With DFT-r2SCAN, we obtain for HfFeCo2 (P4/mmm) a total magnetic moment per atom of 1.45 Bohr magnetons per atom.

Calculations on NbMnCo2Sb2 (I-42d) with the study of a magnetic slab (r2SCAN) yield an increase in the most magnetic element's local moment at the surface of -0.04 μ_B.

With DFT-HSE06, we obtain for MgZn2Mo2O9 (P21/m) a calculated smallest direct band-gap energy Eg,dir of 5.03 eV and a calculated band gap with SOC of 5.03 eV.

With r2SCAN+rVV10, we obtain for Na2AgSb (Cmcm) an E_f of -0.43 eV per atom.

Calculations on the (11-26) surface of Ag3AlSb2S6 (R-3) with r2SCAN+rVV10 yield a surface formation energy of 0.45 J/m^2.

With r2SCAN+U, we obtain for LiCrSiO4 (Imma) a magnetization of 0.00 T and an energy gain of the FM state over the most stable alternative spin configuration of -49 meV per magnetic atom.

Calculations on Na9CaZr24N36 (P-1) with DFT-r2SCAN yield a density ρ of 5.23 g/cm³, a cohesive energy of 6.18 eV per atom and a Fermi-level density of states of 0.219 per eV per atom.

Calculations on Li4AgI5 (I-4) with r2SCAN+rVV10 yield a bulk modulus B0 of 19 GPa.

Calculations on the neutral point defect V_Br in elpasolite caesium silver bismuth bromide with r2SCAN+rVV10 yield a total magnetic moment change ΔM upon vacancy formation of 1 μ_B.

Calculations on Be3ZnPo4 (P-43m) with DFT-r2SCAN yield a total magnetic moment per atom of 0.00 Bohr magnetons per atom.

With DFT-r2SCAN, we obtain for FeAl31O48 (P1) a density ρ of 4.12 g/cm³, an E_hull (compound itself excluded from the hull) of 106 meV atom⁻¹ and a cohesive energy of 6.31 eV per atom.

Calculations on caesium silver antimony bromide double perovskite (Fm-3m) with r2SCAN+rVV10 yield a modulus of rigidity (G) of 12 GPa and an E-modulus of 31 GPa.

Calculations on MgTaN2 (R-3m) with DFT-r2SCAN yield a total magnetic moment per atom of 0.00 Bohr magnetons per atom.

Calculations on the (10-10) surface of Ga2(CN2)3 (R-3c) with DFT-r2SCAN yield a surface formation energy of 0.48 J/m^2.

Calculations on 6H-perovskite Ba3TiIr2O9 with DFT-r2SCAN yield a mean atomic volume of 13.4 Å^3/atom.

Calculations on the (10-10) surface of Mg3Ni2 (P-3m1) (spin-restricted) with DFT-r2SCAN yield a surface formation energy of 1.07 J/m^2.